Computed values

compound  symmetry  case  method  remark  result
AgScF4 (silver scandium fluoride)  P4/mmm  -  r2SCANh  -  theoretical band gap 3.91 eV
WMo intermetallic  Cmmm  -4.5% biaxial strain parallel to (001)  PET-OMat-S (machine-learned potential)  -  volume 15.2 Å^3/atom
RuCoB2  P21/m  -  WC  -  density of states within about 0.2 eV of the Fermi energy 0.529 states/eV per atom
Zn2SSe  P3m1  -0.8% biaxial strain in the (0001) plane  r2SCAN meta-GGA  -  lattice parameter a 3.870 Å; c-axis length 12.88 Å; calculated density 4.807 g cm⁻³; mean nearest-neighbor separation 2.366 Å; minimum first-shell distance around Se 2.410 Å; maximum first-shell bond length around selenium 2.454 Å
NbTiSi2  Pmmm  -  PET-OMat-S (machine-learned potential)  -  ΔEf -0.44 eV per atom
NbZr3O8 (niobium zirconium oxide)  R-3m  -  DFT (PBE)  -  theoretical band gap 0.00 eV
YRu2Si2  I4/mmm  at 12 GPa  r2SCAN meta-GGA  -  lowest optical-branch frequency at the BZ center (negative for an imaginary mode) 161.1 cm^-1
GeTeO4  Cmmm  -  MACE-MPA-0+D3(BJ) (machine-learned potential)  without LO-TO splitting  highest-frequency Γ mode without LO–TO splitting 634 cm^-1
YAlPAs  R3m  -  DFT (PBEsol)  -  theoretical direct gap Eg,dir 1.601 eV
RbLaBi intermetallic  I4/mmm  -  DFT (PBE)  -  density of states within about 0.2 eV of the Fermi energy 0.634 states/eV per atom
ZrRu2N3 (zirconium ruthenium nitride)  I4/mmm  -  optB88-vdW  -  net spin moment 0.21 μ_B/atom
LiNa2CuS2 (lithium sodium copper sulfide)  P-6m2  -  AM05  -  volume 17.8 Å^3/atom
CsGdF4  Pnma  -  PBE+U  -  lattice parameter a 6.466 Å; lattice constant b 3.764 Å; c-axis length 17.06 Å
CdZnSeTe  R3m  +2.4% biaxial strain parallel to (10-10)  MACE-MPA-0 (machine-learned potential)  -  lowest optical-branch frequency at the BZ center (negative for an imaginary mode) 37.44 cm^-1
Li2TaNbO6 (lithium tantalum niobium oxide)  C2/c  -  HSE06@PBE  -  theoretical direct gap Eg,dir 5.895 eV
CuScCl4 (copper scandium chloride)  P2/m  -  HSEsol  -  theoretical band gap 2.04 eV